Relaxed structures from a DFT study of a Ge vacancy near the interface of pseudomorphic Ge on Si(001)

They can include metastable forms and reference structures, such as a clean host or a free molecule. Learned potentials proposed many of the starting structures, and made any amorphous part.

A periodic cell (Ge119Si120, charge -4), relaxed in r2SCAN:
239
Lattice="12.174 0 0 0 12.174 0 0 0 33.8162" pbc="T T T"
Ge 7.912 0.613 0.717
Ge 11.563 1.829 0.722
Ge 3.041 3.043 0.717
Ge 6.693 4.263 0.72
Ge 10.346 5.481 0.717
Ge 1.824 6.697 0.719
Ge 5.476 7.915 0.714
Ge 9.127 9.134 0.718
Ge 0.606 10.35 0.717
Ge 4.258 11.568 0.719
Ge 12.171 0.001 2.187
Ge 3.648 1.22 2.189
Ge 7.304 2.437 2.189
Ge 10.955 3.656 2.188
Ge 2.432 4.869 2.184
Ge 6.082 6.09 2.186
Ge 9.735 7.307 2.184
Ge 1.216 8.524 2.185
Ge 4.87 9.741 2.184
Ge 8.52 10.962 2.186
Ge 1.822 0.611 3.648
Ge 5.476 1.829 3.647
Ge 9.13 3.047 3.649
Ge 0.608 4.266 3.648
Ge 4.257 5.478 3.645
Ge 7.909 6.699 3.643
Ge 11.563 7.916 3.642
Ge 3.045 9.133 3.643
Ge 6.695 10.354 3.644
Ge 10.346 11.567 3.648
Ge 6.083 0.003 5.109
Ge 9.739 1.22 5.111
Ge 1.215 2.438 5.11
Ge 4.871 3.654 5.11
Ge 8.519 4.875 5.108
Ge 12.173 6.096 5.108
Ge 3.648 7.303 5.104
Ge 7.305 8.528 5.102
Ge 10.957 9.737 5.108
Ge 2.436 10.957 5.107
Ge 7.912 0.61 6.57
Ge 11.565 1.829 6.576
Ge 3.043 3.046 6.571
Ge 6.699 4.26 6.574
Ge 10.347 5.484 6.57
Ge 1.822 6.709 6.573
Ge 5.477 7.915 6.557
Ge 9.133 9.124 6.569
Ge 0.612 10.346 6.569
Ge 4.257 11.571 6.574
Ge 3.655 1.226 8.04
Ge 7.302 2.43 8.039
Ge 10.957 3.661 8.034
Ge 2.431 4.88 8.024
Ge 6.09 6.097 8.023
Ge 9.734 7.301 8.045
Ge 1.224 8.533 8.049
Ge 4.866 9.734 8.024
Ge 8.526 10.95 8.024
Ge 0.004 12.17 8.032
Ge 1.824 0.616 9.5
Ge 5.479 1.828 9.509
Ge 9.135 3.041 9.498
Ge 0.613 4.264 9.495
Ge 4.258 5.501 9.473
Ge 7.907 6.677 9.511
Ge 11.565 7.915 9.503
Ge 3.052 9.158 9.516
Ge 6.7 10.33 9.473
Ge 10.35 11.563 9.49
Ge 4.851 3.686 10.935
Ge 6.106 12.143 10.935
Ge 9.744 1.21 10.955
Ge 1.226 2.445 10.964
Ge 8.482 4.836 10.982
Ge 12.162 6.08 10.963
Ge 3.653 7.314 10.959
Ge 7.304 8.516 10.958
Ge 10.971 9.75 10.964
Ge 2.484 11.002 10.991
Ge 7.9 0.645 12.412
Ge 11.569 1.827 12.42
Ge 3.074 2.999 12.428
Ge 10.321 5.457 12.42
Ge 1.823 6.686 12.42
Ge 5.478 7.916 12.434
Ge 9.136 9.141 12.419
Ge 0.64 10.373 12.42
Ge 6.665 4.165 12.459
Ge 4.301 11.68 12.477
Ge 0.143 0.054 13.891
Ge 10.816 3.598 13.889
Ge 2.414 4.84 13.86
Ge 6.034 6.038 13.868
Ge 9.718 7.297 13.869
Ge 1.24 8.53 13.868
Ge 4.924 9.792 13.87
Ge 8.542 10.984 13.861
Ge 4.137 1.456 14.01
Ge 6.855 2.211 13.964
Ge 2.075 0.698 15.296
Ge 8.884 2.957 15.288
Ge 0.547 4.216 15.306
Ge 7.87 6.691 15.317
Ge 11.566 7.912 15.309
Ge 3.086 9.137 15.317
Ge 10.412 11.606 15.303
Ge 4.261 5.329 15.381
Ge 6.697 10.5 15.385
Ge 6.014 0.393 16.597
Ge 4.923 3.257 16.597
Ge 3.668 7.259 16.743
Ge 7.29 8.567 16.745
Ge 9.694 1.215 16.782
Ge 1.252 2.43 16.789
Ge 8.447 4.832 16.771
Ge 12.156 6.067 16.763
Ge 10.974 9.756 16.764
Ge 2.508 10.991 16.776
Si 11.559 1.826 18.146
Si 6.581 4.199 18.119
Si 10.313 5.454 18.149
Si 0.643 10.368 18.149
Si 4.372 11.621 18.128
Si 7.844 0.569 18.154
Si 3.103 3.074 18.16
Si 1.828 6.689 18.155
Si 5.479 7.912 18.163
Si 9.13 9.133 18.157
Si 12.171 0.003 19.511
Si 3.65 1.218 19.507
Si 7.304 2.427 19.503
Si 10.954 3.645 19.515
Si 2.435 4.865 19.517
Si 6.078 6.055 19.489
Si 9.73 7.294 19.503
Si 1.226 8.526 19.503
Si 4.878 9.763 19.495
Si 8.519 10.957 19.517
Si 1.83 0.61 20.871
Si 5.478 1.823 20.869
Si 9.121 3.041 20.871
Si 0.608 4.264 20.875
Si 4.259 5.485 20.876
Si 7.899 6.684 20.863
Si 11.565 7.91 20.86
Si 3.057 9.136 20.863
Si 6.698 10.336 20.879
Si 10.348 11.559 20.874
Si 9.738 1.215 22.232
Si 1.215 2.433 22.234
Si 4.869 3.65 22.232
Si 8.522 4.868 22.234
Si 12.169 6.088 22.234
Si 3.653 7.309 22.235
Si 7.302 8.511 22.235
Si 10.958 9.733 22.234
Si 2.431 10.954 22.231
Si 6.087 12.171 22.233
Si 7.912 0.606 23.595
Si 11.564 1.826 23.595
Si 3.043 3.043 23.594
Si 6.694 4.262 23.594
Si 10.344 5.483 23.598
Si 1.825 6.696 23.593
Si 5.478 7.912 23.6
Si 9.129 9.125 23.593
Si 0.611 10.341 23.596
Si 4.26 11.563 23.593
Si 3.651 1.215 24.956
Si 7.303 2.434 24.955
Si 10.955 3.653 24.957
Si 2.432 4.868 24.955
Si 6.085 6.085 24.96
Si 9.736 7.305 24.962
Si 1.217 8.518 24.962
Si 4.868 9.739 24.958
Si 8.522 10.954 24.956
Si -0.001 12.171 24.954
Si 1.825 0.607 26.319
Si 5.477 1.826 26.32
Si 9.129 3.045 26.319
Si 0.608 4.261 26.32
Si 4.258 5.478 26.32
Si 7.91 6.697 26.324
Si 11.564 7.912 26.323
Si 3.044 9.129 26.323
Si 6.696 10.348 26.32
Si 10.348 11.564 26.32
Si 6.087 0 27.682
Si 9.738 1.217 27.68
Si 1.216 2.433 27.682
Si 4.867 3.651 27.682
Si 8.52 4.869 27.683
Si 12.172 6.085 27.684
Si 3.651 7.302 27.684
Si 7.301 8.522 27.684
Si 10.955 9.739 27.684
Si 2.433 10.956 27.683
Si 7.913 0.61 29.043
Si 11.563 1.827 29.043
Si 3.041 3.043 29.044
Si 6.693 4.261 29.044
Si 10.346 5.478 29.044
Si 1.825 6.696 29.046
Si 5.476 7.914 29.046
Si 9.128 9.132 29.044
Si 0.607 10.349 29.045
Si 4.26 11.566 29.044
Si 12.171 0.001 30.407
Si 3.65 1.218 30.408
Si 7.302 2.435 30.407
Si 10.954 3.652 30.408
Si 2.432 4.869 30.408
Si 6.085 6.087 30.41
Si 9.737 7.305 30.407
Si 1.215 8.522 30.408
Si 4.866 9.74 30.409
Si 8.52 10.958 30.409
Si 1.824 0.61 31.772
Si 5.477 1.827 31.771
Si 9.128 3.045 31.772
Si 0.606 4.262 31.772
Si 4.259 5.479 31.773
Si 7.912 6.697 31.773
Si 11.563 7.915 31.772
Si 3.04 9.133 31.772
Si 6.693 10.351 31.773
Si 10.346 11.568 31.773
Si 6.084 0.002 33.128
Si 9.738 1.22 33.129
Si 1.214 2.435 33.128
Si 4.868 3.652 33.128
Si 8.519 4.87 33.129
Si 12.172 6.089 33.127
Si 3.649 7.305 33.127
Si 7.303 8.523 33.126
Si 10.954 9.74 33.128
Si 2.432 10.959 33.128

A periodic cell (Ge119Si120, charge -3, net moment 1 μB), relaxed in r2SCAN:
239
Lattice="12.174 0 0 0 12.174 0 0 0 33.8162" pbc="T T T"
Ge 7.912 0.612 0.719
Ge 11.563 1.828 0.721
Ge 3.041 3.043 0.719
Ge 6.694 4.262 0.719
Ge 10.347 5.479 0.718
Ge 1.825 6.697 0.719
Ge 5.477 7.914 0.717
Ge 9.128 9.133 0.718
Ge 0.607 10.349 0.718
Ge 4.259 11.567 0.719
Ge 12.171 0 2.187
Ge 3.65 1.218 2.189
Ge 7.303 2.437 2.188
Ge 10.955 3.655 2.188
Ge 2.432 4.869 2.185
Ge 6.084 6.088 2.185
Ge 9.736 7.306 2.183
Ge 1.216 8.523 2.184
Ge 4.869 9.74 2.185
Ge 8.521 10.96 2.186
Ge 1.822 0.609 3.647
Ge 5.477 1.828 3.647
Ge 9.13 3.046 3.647
Ge 0.607 4.264 3.649
Ge 4.257 5.477 3.643
Ge 7.911 6.696 3.643
Ge 11.563 7.915 3.641
Ge 3.043 9.133 3.643
Ge 6.695 10.353 3.643
Ge 10.347 11.566 3.649
Ge 6.084 0.001 5.109
Ge 9.738 1.219 5.109
Ge 1.216 2.436 5.109
Ge 4.869 3.654 5.109
Ge 8.521 4.873 5.109
Ge 12.171 6.095 5.108
Ge 3.648 7.303 5.102
Ge 7.305 8.526 5.101
Ge 10.957 9.735 5.108
Ge 2.433 10.956 5.108
Ge 7.913 0.609 6.57
Ge 11.564 1.827 6.573
Ge 3.042 3.045 6.57
Ge 6.697 4.259 6.572
Ge 10.347 5.483 6.571
Ge 1.821 6.708 6.57
Ge 5.477 7.914 6.554
Ge 9.133 9.121 6.569
Ge 0.609 10.345 6.572
Ge 4.257 11.57 6.572
Ge 3.655 1.224 8.037
Ge 7.3 2.43 8.037
Ge 10.958 3.657 8.034
Ge 2.429 4.88 8.022
Ge 6.09 6.097 8.02
Ge 9.732 7.299 8.047
Ge 1.223 8.53 8.048
Ge 4.864 9.731 8.02
Ge 8.526 10.949 8.022
Ge 12.172 12.171 8.033
Ge 1.822 0.616 9.496
Ge 5.478 1.827 9.508
Ge 9.133 3.039 9.495
Ge 0.612 4.265 9.496
Ge 4.255 5.504 9.468
Ge 7.904 6.675 9.511
Ge 11.564 7.914 9.504
Ge 3.051 9.155 9.512
Ge 6.699 10.324 9.467
Ge 10.345 11.562 9.494
Ge 4.85 3.69 10.928
Ge 6.106 12.137 10.928
Ge 9.736 1.212 10.959
Ge 1.223 2.442 10.962
Ge 8.479 4.831 10.98
Ge 12.158 6.078 10.965
Ge 3.651 7.313 10.958
Ge 7.304 8.514 10.958
Ge 10.971 9.749 10.965
Ge 2.478 10.999 10.983
Ge 7.89 0.637 12.416
Ge 11.566 1.827 12.419
Ge 3.071 3.013 12.421
Ge 10.316 5.455 12.42
Ge 1.82 6.687 12.42
Ge 5.478 7.914 12.431
Ge 9.136 9.14 12.419
Ge 0.64 10.372 12.421
Ge 6.658 4.165 12.46
Ge 4.301 11.665 12.465
Ge 0.151 0.059 13.888
Ge 10.805 3.594 13.887
Ge 2.408 4.843 13.865
Ge 6.029 6.038 13.87
Ge 9.716 7.296 13.87
Ge 1.24 8.531 13.87
Ge 4.928 9.789 13.871
Ge 8.548 10.982 13.865
Ge 4.131 1.447 13.975
Ge 6.834 2.208 13.963
Ge 2.088 0.698 15.297
Ge 8.868 2.955 15.296
Ge 0.537 4.215 15.306
Ge 7.867 6.692 15.318
Ge 11.565 7.913 15.309
Ge 3.089 9.134 15.317
Ge 10.419 11.61 15.305
Ge 4.258 5.326 15.386
Ge 6.699 10.501 15.388
Ge 6.021 0.395 16.602
Ge 4.928 3.259 16.606
Ge 3.667 7.258 16.746
Ge 7.29 8.568 16.747
Ge 9.694 1.216 16.784
Ge 1.258 2.434 16.786
Ge 8.441 4.836 16.775
Ge 12.153 6.068 16.764
Ge 10.976 9.758 16.764
Ge 2.514 10.99 16.777
Si 11.563 1.827 18.143
Si 6.581 4.202 18.127
Si 10.311 5.455 18.149
Si 0.645 10.37 18.149
Si 4.375 11.624 18.129
Si 7.848 0.571 18.161
Si 3.104 3.079 18.164
Si 1.826 6.69 18.157
Si 5.478 7.913 18.165
Si 9.13 9.136 18.158
Si 12.172 0.005 19.512
Si 3.65 1.221 19.509
Si 7.305 2.43 19.507
Si 10.956 3.647 19.513
Si 2.434 4.868 19.522
Si 6.077 6.06 19.495
Si 9.73 7.296 19.504
Si 1.226 8.528 19.504
Si 4.879 9.765 19.496
Si 8.52 10.958 19.521
Si 1.83 0.611 20.872
Si 5.478 1.825 20.872
Si 9.124 3.041 20.872
Si 0.607 4.266 20.877
Si 4.258 5.487 20.88
Si 7.9 6.686 20.865
Si 11.565 7.913 20.862
Si 3.057 9.139 20.864
Si 6.698 10.338 20.881
Si 10.348 11.56 20.876
Si 6.087 -0.001 22.234
Si 9.739 1.216 22.234
Si 1.215 2.435 22.235
Si 4.868 3.652 22.234
Si 8.524 4.87 22.234
Si 12.169 6.09 22.236
Si 3.653 7.312 22.237
Si 7.303 8.513 22.238
Si 10.959 9.735 22.235
Si 2.431 10.956 22.233
Si 7.913 0.607 23.596
Si 11.564 1.827 23.597
Si 3.043 3.045 23.596
Si 6.695 4.262 23.595
Si 10.344 5.484 23.6
Si 1.825 6.698 23.596
Si 5.478 7.913 23.602
Si 9.13 9.127 23.596
Si 0.611 10.342 23.599
Si 4.26 11.564 23.595
Si 3.651 1.217 24.957
Si 7.304 2.435 24.957
Si 10.955 3.654 24.958
Si 2.432 4.87 24.957
Si 6.086 6.086 24.961
Si 9.737 7.306 24.964
Si 1.218 8.519 24.964
Si 4.869 9.74 24.96
Si 8.523 10.955 24.958
Si -0.001 12.172 24.957
Si 1.826 0.608 26.32
Si 5.478 1.826 26.32
Si 9.129 3.045 26.32
Si 0.607 4.262 26.322
Si 4.259 5.478 26.321
Si 7.91 6.697 26.325
Si 11.564 7.913 26.325
Si 3.044 9.13 26.324
Si 6.696 10.349 26.321
Si 10.348 11.565 26.321
Si 6.087 0.001 27.683
Si 9.739 1.218 27.682
Si 1.216 2.434 27.683
Si 4.867 3.652 27.683
Si 8.52 4.869 27.684
Si 12.172 6.086 27.685
Si 3.652 7.303 27.686
Si 7.302 8.523 27.685
Si 10.956 9.74 27.685
Si 2.434 10.957 27.684
Si 7.913 0.61 29.045
Si 11.564 1.827 29.045
Si 3.042 3.043 29.045
Si 6.694 4.261 29.045
Si 10.346 5.478 29.046
Si 1.825 6.696 29.047
Si 5.477 7.914 29.048
Si 9.129 9.132 29.046
Si 0.608 10.349 29.046
Si 4.26 11.566 29.045
Si 12.172 0.001 30.408
Si 3.651 1.218 30.409
Si 7.303 2.435 30.408
Si 10.955 3.652 30.409
Si 2.433 4.869 30.409
Si 6.086 6.087 30.41
Si 9.737 7.305 30.409
Si 1.216 8.522 30.409
Si 4.867 9.74 30.41
Si 8.52 10.958 30.409
Si 1.824 0.61 31.772
Si 5.477 1.827 31.773
Si 9.129 3.045 31.772
Si 0.607 4.261 31.773
Si 4.259 5.479 31.773
Si 7.912 6.697 31.773
Si 11.563 7.914 31.772
Si 3.041 9.132 31.773
Si 6.694 10.35 31.773
Si 10.346 11.567 31.773
Si 6.086 0.002 33.13
Si 9.738 1.22 33.129
Si 1.215 2.434 33.13
Si 4.868 3.652 33.13
Si 8.52 4.87 33.129
Si 12.172 6.088 33.128
Si 3.65 7.305 33.129
Si 7.303 8.523 33.128
Si 10.954 9.74 33.129
Si 2.433 10.958 33.129

A periodic cell (Ge119Si120, charge -2, net moment 2 μB), relaxed in r2SCAN:
239
Lattice="12.174 0 0 0 12.174 0 0 0 33.8162" pbc="T T T"
Ge 7.912 0.611 0.719
Ge 11.564 1.827 0.72
Ge 3.043 3.042 0.718
Ge 6.694 4.261 0.72
Ge 10.347 5.479 0.718
Ge 1.826 6.696 0.718
Ge 5.477 7.914 0.717
Ge 9.128 9.133 0.718
Ge 0.608 10.349 0.718
Ge 4.26 11.566 0.72
Ge 0 0.001 2.184
Ge 3.652 1.218 2.187
Ge 7.304 2.436 2.187
Ge 10.955 3.653 2.184
Ge 2.434 4.868 2.183
Ge 6.085 6.088 2.185
Ge 9.737 7.306 2.182
Ge 1.218 8.522 2.182
Ge 4.871 9.74 2.184
Ge 8.521 10.959 2.184
Ge 1.825 0.608 3.644
Ge 5.478 1.827 3.646
Ge 9.13 3.046 3.644
Ge 0.608 4.261 3.643
Ge 4.258 5.477 3.643
Ge 7.912 6.696 3.642
Ge 11.565 7.914 3.637
Ge 3.044 9.131 3.641
Ge 6.696 10.351 3.643
Ge 10.348 11.567 3.643
Ge 6.085 0 5.108
Ge 9.738 1.218 5.105
Ge 1.218 2.436 5.105
Ge 4.871 3.654 5.108
Ge 8.522 4.872 5.106
Ge 12.172 6.091 5.101
Ge 3.649 7.303 5.101
Ge 7.307 8.525 5.102
Ge 10.959 9.737 5.1
Ge 2.435 10.955 5.105
Ge 7.914 0.608 6.567
Ge 11.565 1.827 6.565
Ge 3.043 3.046 6.567
Ge 6.699 4.259 6.569
Ge 10.35 5.482 6.566
Ge 1.819 6.703 6.563
Ge 5.478 7.914 6.555
Ge 9.138 9.125 6.562
Ge 0.608 10.344 6.565
Ge 4.257 11.568 6.569
Ge 3.654 1.223 8.033
Ge 7.303 2.43 8.031
Ge 10.965 3.657 8.025
Ge 2.43 4.88 8.021
Ge 6.091 6.095 8.02
Ge 9.741 7.304 8.036
Ge 1.217 8.525 8.037
Ge 4.866 9.732 8.02
Ge 8.527 10.947 8.02
Ge 12.169 12.17 8.023
Ge 1.816 0.612 9.485
Ge 5.479 1.827 9.499
Ge 9.141 3.042 9.483
Ge 0.616 4.261 9.494
Ge 4.258 5.497 9.47
Ge 7.913 6.687 9.495
Ge 11.566 7.913 9.505
Ge 3.045 9.142 9.498
Ge 6.699 10.33 9.47
Ge 10.345 11.564 9.49
Ge 4.854 3.681 10.929
Ge 6.104 12.145 10.928
Ge 9.735 1.217 10.952
Ge 1.229 2.435 10.958
Ge 8.504 4.85 10.954
Ge 12.171 6.078 10.965
Ge 3.654 7.311 10.955
Ge 7.302 8.516 10.955
Ge 10.961 9.749 10.965
Ge 2.457 10.98 10.957
Ge 7.883 0.675 12.41
Ge 11.566 1.827 12.413
Ge 3.084 2.97 12.419
Ge 6.69 4.192 12.418
Ge 10.326 5.466 12.416
Ge 1.837 6.67 12.422
Ge 5.478 7.913 12.43
Ge 9.121 9.155 12.421
Ge 0.632 10.362 12.416
Ge 4.272 11.64 12.423
Ge 0.122 0.044 13.884
Ge 6.859 2.283 13.945
Ge 10.833 3.608 13.883
Ge 2.427 4.807 13.857
Ge 6.054 6.038 13.856
Ge 9.716 7.309 13.866
Ge 1.24 8.517 13.865
Ge 4.902 9.788 13.857
Ge 8.527 11.017 13.856
Ge 4.114 1.368 13.966
Ge 2.06 0.665 15.275
Ge 8.893 2.99 15.271
Ge 0.559 4.209 15.306
Ge 7.862 6.734 15.317
Ge 11.565 7.913 15.309
Ge 3.092 9.095 15.316
Ge 10.396 11.615 15.303
Ge 4.298 5.26 15.353
Ge 6.656 10.567 15.354
Ge 5.953 0.415 16.691
Ge 4.992 3.242 16.697
Ge 3.688 7.201 16.741
Ge 7.266 8.626 16.742
Ge 9.691 1.243 16.771
Ge 1.257 2.407 16.776
Ge 8.463 4.866 16.768
Ge 12.165 6.066 16.76
Ge 10.962 9.76 16.76
Ge 2.49 10.96 16.77
Si 11.56 1.828 18.145
Si 0.631 10.36 18.149
Si 7.853 0.613 18.163
Si 3.095 3.038 18.168
Si 6.637 4.227 18.165
Si 10.323 5.466 18.151
Si 1.835 6.677 18.154
Si 5.477 7.914 18.159
Si 9.119 9.149 18.155
Si 4.315 11.602 18.166
Si 12.165 0.002 19.512
Si 3.63 1.208 19.543
Si 7.321 2.444 19.541
Si 10.959 3.651 19.515
Si 2.446 4.856 19.515
Si 6.085 6.078 19.509
Si 9.727 7.306 19.501
Si 1.226 8.52 19.501
Si 4.869 9.749 19.51
Si 8.505 10.971 19.515
Si 1.808 0.607 20.894
Si 5.477 1.826 20.88
Si 9.141 3.047 20.894
Si 0.613 4.262 20.875
Si 4.26 5.487 20.881
Si 7.909 6.693 20.874
Si 11.563 7.913 20.86
Si 3.045 9.134 20.873
Si 6.693 10.34 20.882
Si 10.339 11.565 20.874
Si 9.744 1.216 22.246
Si 1.208 2.438 22.247
Si 4.869 3.654 22.24
Si 8.527 4.876 22.245
Si 12.171 6.09 22.232
Si 3.649 7.309 22.241
Si 7.304 8.518 22.242
Si 10.955 9.737 22.233
Si 2.425 10.952 22.243
Si 6.084 12.172 22.24
Si 7.912 0.607 23.601
Si 11.563 1.827 23.611
Si 3.042 3.046 23.601
Si 6.695 4.264 23.6
Si 10.35 5.486 23.605
Si 1.822 6.698 23.599
Si 5.477 7.914 23.603
Si 9.131 9.129 23.6
Si 0.603 10.341 23.604
Si 4.256 11.564 23.6
Si 3.65 1.218 24.962
Si 7.303 2.436 24.961
Si 10.953 3.656 24.967
Si 2.43 4.871 24.961
Si 6.085 6.088 24.965
Si 9.739 7.308 24.968
Si 1.214 8.519 24.967
Si 4.867 9.74 24.963
Si 8.523 10.956 24.962
Si 0 12.171 24.965
Si 1.826 0.608 26.325
Si 5.477 1.827 26.323
Si 9.127 3.046 26.326
Si 0.607 4.262 26.327
Si 4.257 5.479 26.323
Si 7.911 6.698 26.326
Si 11.563 7.913 26.33
Si 3.042 9.13 26.326
Si 6.695 10.348 26.324
Si 10.347 11.565 26.326
Si 6.087 0.001 27.685
Si 9.738 1.219 27.686
Si 1.216 2.434 27.687
Si 4.867 3.653 27.685
Si 8.519 4.871 27.688
Si 12.172 6.087 27.69
Si 3.651 7.304 27.688
Si 7.302 8.523 27.687
Si 10.955 9.741 27.69
Si 2.434 10.956 27.688
Si 7.912 0.61 29.047
Si 11.563 1.827 29.048
Si 3.042 3.044 29.048
Si 6.692 4.262 29.048
Si 10.345 5.478 29.049
Si 1.825 6.696 29.05
Si 5.477 7.914 29.049
Si 9.128 9.132 29.049
Si 0.608 10.349 29.05
Si 4.261 11.566 29.048
Si 12.173 0.001 30.411
Si 3.651 1.218 30.41
Si 7.303 2.436 30.409
Si 10.955 3.653 30.411
Si 2.434 4.87 30.41
Si 6.085 6.087 30.411
Si 9.737 7.305 30.41
Si 1.216 8.523 30.411
Si 4.868 9.74 30.411
Si 8.52 10.958 30.411
Si 1.825 0.61 31.773
Si 5.477 1.827 31.772
Si 9.128 3.044 31.773
Si 0.607 4.262 31.773
Si 4.26 5.478 31.774
Si 7.912 6.696 31.773
Si 11.564 7.914 31.773
Si 3.042 9.132 31.773
Si 6.694 10.349 31.773
Si 10.347 11.567 31.773
Si 6.086 0.001 33.13
Si 9.738 1.219 33.13
Si 1.216 2.435 33.13
Si 4.869 3.652 33.13
Si 8.52 4.87 33.13
Si -0.001 6.088 33.129
Si 3.651 7.305 33.129
Si 7.303 8.523 33.129
Si 10.955 9.74 33.13
Si 2.434 10.958 33.13
